[DFT (PBEsol)] SnCu2Ag (P-6m2), (11-20)-oriented surface, 8.1 Å thick film (remark: doubtful: the cells may differ in a second way, such as a distortion that only some of them made, so their differences needn't come from the stated change): surface energy = 0.94 J/m2
[DFT (PBEsol)] Ruddlesden–Popper TiLaKO4, (100)-oriented surface, 9.5 Å thick film: surface energy = 0.87 J/m2
[PET-OMat-S+D3(BJ) (machine-learned potential)] ordered WS1.5Se0.5 (P3m1), neutral antisite selenium on the tungsten sublattice (next to 6 S), 24 atoms per supercell, pure elements as reference: defect formation energy = 5.60 eV
[DFT (PBE)] Ni2Cu3 (C2/m), (001) surface, 8.0 Å film: surface energy = 2.28 J/m2
[r2SCAN+rVV10] BiSn2Sb3Te8 (Pm), ultrathin sheet, 2-layer slab: hole mass (harmonic mean over directions) = 0.234 m_e
[PBE+D3(BJ)] ordered Hf0.5Zr0.5STe (P3m1): bulk modulus = 33 GPa
[r2SCAN meta-GGA] orthorhombic CaCl2 (Pnnm), (001) surface, 4.1 Å film: electron affinity = 2.03 eV
[DFT (PBEsol)] smithsonite (zinc carbonate), neutral zinc monovacancy, calculated in a cell of 40 atoms (remark: doubtful: the moment doesn't fit the electron count, so bands are partly filled on this k-mesh): net spin moment of the cell = 1.811 μB, largest spin moment on one atom = 0.095 μB
[rev-vdW-DF2] B20 rhodium germanide (P2_13), neutral germanium monovacancy, calculated in a cell of 32 atoms: density of states within about 0.4 eV of the Fermi level = 0.517 states/eV per atom
[PET-OMat-S (machine-learned potential)] FePd (iron palladium) (R-3m): volume = 13.9 Å³/atom
[DFT (PBEsol)] Ag2InGaSe4 (I-4), (100) surface, 9.0 Å film: electron affinity = 5.01 eV
[rVV10] ordered Sn0.25Ge0.75Te0.125S0.125Se0.75 (Cm): mean distance from S to its 3 nearest neighbours = 2.617 Å, mean distance from Te to its 3 nearest neighbours = 2.890 Å
[DFT (PBEsol)] MgZnO2 (P4/mmm), neutral F interstitial, 32-atom cell: net spin moment of the cell = 1 μB, largest spin moment on one atom = 0.554 μB
[PET-OMat-S (machine-learned potential)] GaInNSb (R3m), (11-20)-oriented surface, 7.7 Å thick film: surface energy = 0.25 J/m2
[revPBE] hcp aluminum (P6_3/mmc), (10-10)-oriented surface, 4.9 Å thick film: work function = 3.93 eV; vs lab value: Al (fcc, Fm-3m): work function 4.08 eV
[EAM (force field)] PdAu7 (Fm-3m): energy of mixing from Au and Pd in the Fm-3m structure = -13.70 meV/atom, Poisson's ratio (Hill average) = 0.416, longitudinal speed of sound in a polycrystal = 3.382 km/s, transverse speed of sound in a polycrystal = 1.285 km/s, elastic Debye temperature = 169.8 K
[DFT-LDA] ordered ZnS0.75Se0.25 (Cm), (010)-oriented surface, 3.8 Å thick film: ionization energy = 6.26 eV
[EAM (force field)] Cu3Au-type Au3Pd: bulk modulus = 174 GPa
[WC] MgCaGe (F-43m): mean electron mass = 0.36 m_e
[r2SCAN meta-GGA] ordered W0.75Mo0.25Si2 (Pmmm), neutral tungsten monovacancy (site 1 of 2), calculated in a cell of 24 atoms: density of states within about 0.4 eV of the Fermi level = 0.135 states/eV per atom
[GLLB-SC] 4H-silicon carbide: calculated band gap = 3.64 eV; vs lab value: band gap 3.23 eV (4H, approximate)
[PBE0] Al2ScN3 (P6_3mc), carbon atom occupying a nitrogen lattice site (next to 3 Al and 1 Sc), 4.17% C doping: calculated gap between filled and empty levels = 2.558 eV, net spin moment of the cell = 1 μB, largest spin moment on one atom = 0.352 μB
[r2SCAN meta-GGA] CuGaInO4 (R3m), neutral indium monovacancy, 28 atoms per supercell, pure elements as reference (remark: doubtful: it includes the strain energy of another functional's geometry): defect formation energy = 6.71 eV
[PET-OMAD-S (machine-learned potential)] Al3PSbAs (Cm): bulk modulus = 65 GPa